Calculations on the cubic AlAs(110)/zinc-blende BeTe(110) interface with DFT-HSE06 yield a valence band offset E_v(AlAs) − E_v(BeTe) of -0.30 eV.
Calculations on CuPd(110) on top of ScPO4(100) (zircon structure) with r²SCAN+rVV10 with HSE06 band edges yield an E_c − E_F at the interface of 2.37 eV.
With r²SCAN+rVV10 with HSE06 band edges, we obtain for the cubic CdSe(100)/tetragonal Ga2Te5(121) interface a valence band offset E_v(CdSe) − E_v(Ga2Te5) of -0.06 eV and a conduction band offset E_c(CdSe) − E_c(Ga2Te5) of -0.17 eV.
Calculations on an IrSc gate on a-Al2O3 with DFT-r2SCAN (remark: a learned potential made the glass) yield a vacuum work function of the electrode cleaved from the insulator of 2.998 eV and a rigid work of separation of 3.156 J/m^2.
Calculations on cubic LaAlO3(110) (distorted by relaxation) on a graphene substrate with r²SCAN+rVV10 (remark: an idealized interface; this method failed its lab check) yield an inverse interfacial capacitance density in the optical limit of 12.5 m²/F and a ΔEOT (frozen ions) of 4.3 Å.
Calculations on B2 VTc(110) on a cubic PdCu3(110) substrate with r²SCAN+rVV10 yield a work of separation W_sep of 3.88 J/m^2, a minimum atom–atom distance between film and substrate of 2.43 Å and a contact potential across the interface of 0.40 eV.
Calculations on LaZn5 on top of 6H-SiC(000-1) with r²SCAN with HSE06 band edges (remark: this method failed its lab check) yield an E_c − E_F at the interface of 2.10 eV and an E_F − E_v at the interface of 0.81 eV.
With r²SCAN+rVV10, we obtain for Pt(111) on top of NiSi(111) (MnP structure) (remark: this method failed its lab check) a work of separation W_sep of 4.12 J/m^2, an adhesion energy W_ad (capped at twice the metal's surface energy) of 4.12 J/m^2 and a Young–Dupré contact angle of 16 degrees.
Calculations on an a-Tb2O3/WS2 monolayer stack with r²SCAN with hybrid band edges (remark: a learned potential made the glass; this method failed its lab check; 4f levels left out) yield a conduction band discontinuity (barrier for electrons) of 2.764 eV and a valence band discontinuity (barrier for holes) of 0.304 eV.
Calculations on cubic RhSi(100) on a cubic HfC(100) substrate with r²SCAN+rVV10 yield a work of separation W_sep of 3.09 J/m^2, a minimum atom–atom distance between film and substrate of 2.01 Å and a contact potential across the interface of 0.35 eV.
Calculations on a cubic V3Ge(100) contact to orthorhombic GeSe(100) with r²SCAN+rVV10 with HSE06 band edges (remark: this method failed a lab check: a barrier's change between two metals on one substrate) yield an E_c − E_F at the interface of 0.40 eV and an E_F − E_v at the interface of 0.93 eV.
With r²SCAN+rVV10, we obtain for orthorhombic YCuS2(001) on a tetragonal BaS3(101) substrate a work of separation W_sep of 0.40 J/m^2, a minimum atom–atom distance between film and substrate of 2.23 Å and an interface dipole Δ of 0.44 eV.
With r²SCAN+rVV10, we obtain for hexagonal ZnO(10-10) on an orthorhombic ZnGeN2(100) substrate a work of separation W_sep of 3.17 J/m^2, a minimum atom–atom distance between film and substrate of 1.85 Å and an interface dipole Δ of -0.49 eV.
Calculations on type-B CoSi2 contact on Si(111), CoSi2(111)∥Si(111), with As dopant atoms on interfacial Si sites (1.95×10¹⁴ cm⁻²) with DFT-r2SCAN (remark: the contact is strongly strained; an idealized interface; this method failed its lab check) yield a ΔE vs. main interface site (Si site, Si interior) of 0.79 eV, a substitutional dopant energy in the sixth silicon atomic layer from the interface, referenced to the primary interface site of 0.70 eV, a dopant energy on the Si lattice site in the third Si atomic layer from the interface, relative to the primary interface site of 0.54 eV, an energy difference ΔE (substitutional site in the 2nd Si atomic plane minus main interfacial site) of 0.00 eV, a substitutional impurity energy in the first atomic plane of silicon, referenced to the principal interfacial site of 0.42 eV and a relative energy E_rel at the silicon site in the 1st atomic plane of CoSi2 (main interface site taken as zero) of 0.84 eV.
With DFT-r2SCAN, we obtain for a crystalline PtRu gate on a-HfO2, with 4.5 O/nm² at the interface (remark: a learned potential made the glass) a vacuum work function of the electrode cleaved from the insulator of 6.000 eV and a rigid work of separation of 1.559 J/m^2.
With r²SCAN+rVV10, we obtain for tetragonal Nb4N5(100) on a zircon-type YVO4(100) substrate (remark: this method failed a lab check: work of separation) a work of separation W_sep of 1.39 J/m^2.